Calculated properties

PBEsol+D3 predicts that NaBrF2 [R-3m] (at 15 GPa) has an atomic volume of 13.8 Å^3/atom.
DFT (PBEsol) gives Pb2HfSnO6 (lead hafnium tin oxide) [P4/mmm] a median of the energy distribution of optical transitions of 5.861 eV.
HSE06 hybrid DFT gives Mg2TaN3 (magnesium tantalum nitride) [C2/m] a calculated bandgap energy of 2.15 eV.
r2SCAN meta-GGA predicts that MoPt2 intermetallic [Immm] (-2% equibiaxial strain in (010)) has a maximum distance from Mo to its first-shell neighbors of 2.773 Å and an out-of-plane strain ε_⊥ for the (010) orientation of 2.000 %.
rSCAN predicts that Sr2LaMn2O7 (strontium lanthanum manganese oxide) [I4mm] (spin-polarized, FM) has a net spin moment of 0.58 μ_B/atom.
r2SCAN meta-GGA predicts that MgZn2Se2Te [P3m1] has a harmonic mean of the directional hole effective masses of 0.395 mₑ.
HSE06 hybrid DFT predicts that AgCu2 intermetallic [Cmcm] (+1.5% [100]/[010] shear strain) has a calculated bandgap energy of 0.00 eV.
PBEsol+DMFT predicts that TiCr2AlC2 (titanium chromium aluminum carbide) [P6_3/mmc] (uniaxial strain ∥ [0001]: -2%) has a largest local d moment surviving at long times in the paramagnet of 0.566 μ_B, a largest equal-time local magnetic moment of any d shell of 1.981 μ_B and a quasiparticle mass renormalisation of 1.534.
DFT (PBEsol) predicts that Ni2Cu3 [Immm] (-1% biaxial strain in the (100) plane) has a maximum distance from Ni to its first-shell neighbors of 2.499 Å and an out-of-plane strain ε_⊥ for the (100) orientation of 0.835 %.
r2SCAN meta-GGA predicts that CaCu2O3 (calcium copper oxide) [Pmmn] (+0.5% equibiaxial strain in (001)) has an atomic volume of 12.2 Å^3/atom.
v2-sregTM gives TiTaNbMo6 intermetallic [P312] (-1.5% equibiaxial strain in (0001)) a density of states within about 0.2 eV of the Fermi energy of 0.642 states/eV per atom.
rev-vdW-DF2 predicts that LiH3NCl [P2_1] has an electron effective mass of 0.52 mₑ.